ωB97X-D3(BJ) gives gaseous Ta(CF3)F4⁺ (doublet, cation of: tetrafluoro(trifluoromethyl)tantalum) a Hirshfeld spin population on each lone F on the central Ta of 0.